crystal & case & functional & remark & result \\
\hline
freestanding (112)-oriented tetragonal Hf$_{0.5}$Zr$_{0.5}$O$_{2}$ (P42/nmc) thin film with a thickness of 10 cation layers & Miller indices referred to a 3.6 × 3.6 × 5.2 Å cell, alternating Hf and Zr planes, clean surface & one-shot HSE06 on r2SCAN+rVV10 orbitals and geometries & this method missed its lab check; it may have no barrier to the lower form; only metastable; the k-mesh can miss a band edge & ionisation energy (from the bulk band edge, mean of both faces) 7.92 eV \\
a free-standing (101) film of 5 cation layers cut from tetragonal (P42/nmc) ZrO2 & indexed on a 3.6 × 3.6 × 5.2 Å cell, with 1 HCl taken up on each face per 45 Å² cell & r2SCAN+rVV10 & not checked against measurements; sensitive to the arrangement of H; the k-mesh can miss a band edge & ionisation energy (mean of both faces) 7.66 eV; electron affinity (mean of both faces) 3.41 eV; computed band gap (counting any surface states) 4.25 eV \\
unsupported 8-cation-layer HfO$_{2}$ (011) slab cleaved from the monoclinic P21/c phase & 1 × (2 N replacing 3 O) per surface in a 37 Å² cell & HSE06 on r2SCAN+rVV10 geometries & this method missed its lab check; the k-mesh can miss a band edge & ionisation energy (from the bulk band edge, mean of both faces) 6.56 eV \\